DFT results

We ran ωB97M-V//ωB97X-D3(BJ) on the gas-phase dissociation SbOF3 → SbOF2 + F (remark: not checked against measurements; unsure, as CCSD(T) disagrees) and found that its bond dissociation energy at 0 K is 3.54 eV.
When the gas-phase dissociation SnOCl2 → SnCl2 + O is calculated with B2GP-PLYP-D3(BJ)//ωB97X-D3(BJ) (remark: not checked against measurements), the bond dissociation energy at 0 K is 2.26 eV.
We ran r²SCAN-D4//ωB97X-D3(BJ) on Hf(NCO)₄ → Hf(NCO)₃ + NCO (gas phase) (remark: not checked against measurements) and found that its bond dissociation energy at 0 K is 5.45 eV.
We ran r²SCAN-D4//ωB97X-D3(BJ) on the gas-phase dissociation C2H3 → CH2 + CH (parent molecule: vinyl radical) (remark: not checked against measurements) and found that its bond dissociation energy at 0 K is 7.12 eV.
When Cl atom loss from gaseous SiFClBr₂ to form SiFBr₂ is calculated with ωB97M-V//ωB97X-D3(BJ) (remark: not checked against measurements), the bond dissociation energy at 0 K is 4.75 eV.
When the gas-phase dissociation ZnMe(NC4H8) → Zn(NC4H8) + CH3 (ligand: pyrrolidino) is calculated with r²SCAN-D4//ωB97X-D3(BJ) (remark: not checked against measurements), the bond dissociation energy at 0 K is 2.96 eV.
When I atom loss from gaseous AlBrI₂ to form AlBrI is calculated with B2GP-PLYP-D3(BJ)//ωB97X-D3(BJ) (remark: not checked against measurements), the bond dissociation energy at 0 K is 3.35 eV.
When the gas-phase dissociation GaMe2(OH2) → GaMe2 + H2O is calculated with r²SCAN-D4//ωB97X-D3(BJ) (remark: not checked against measurements), the bond dissociation energy at 0 K is 0.33 eV.
When the splitting of PtI(g) into atomic platinum and atomic iodine is calculated with B2GP-PLYP-D3(BJ)//ωB97X-D3(BJ) (remark: not checked against measurements; includes a large, rough spin-orbit shift; a ground state's spin is unsure), the bond dissociation energy at 0 K is 2.54 eV.
When the gas-phase dissociation Hf(O)H2 → Hf(O)H + H is calculated with B2GP-PLYP-D3(BJ)//ωB97X-D3(BJ) (remark: not checked against measurements), the bond dissociation energy at 0 K is 2.91 eV.
We ran ωB97M-V//ωB97X-D3(BJ) on the gas-phase dissociation HfI(NMe2) → HfI + NMe2 (remark: not checked against measurements) and found that its bond dissociation energy at 0 K is 4.11 eV.
When Cl atom loss from gaseous COCl₂ to form ClCO is calculated with CCSD(T)//ωB97X-D3(BJ) (remark: not checked against measurements), the bond dissociation energy at 0 K is 3.21 eV.
When Cl atom loss from gaseous SiClI to form SiI is calculated with CCSD(T)//ωB97X-D3(BJ) (remark: not checked against measurements), the bond dissociation energy at 0 K is 4.24 eV.
When O atom loss from gaseous SnO₂ to form SnO is calculated with CCSD(T)//ωB97X-D3(BJ) (remark: not checked against measurements), the bond dissociation energy at 0 K is 2.43 eV.
When the gas-phase dissociation Nb(NMe2)4 → Nb(NMe2)3 + NMe2 is calculated with ωB97M-V//ωB97X-D3(BJ) (remark: not checked against measurements), the bond dissociation energy at 0 K is 3.58 eV.
When the gas-phase dissociation SiOBr → SiO + Br is calculated with CCSD(T)//ωB97X-D3(BJ) (remark: not checked against measurements), the bond dissociation energy at 0 K is 1.11 eV.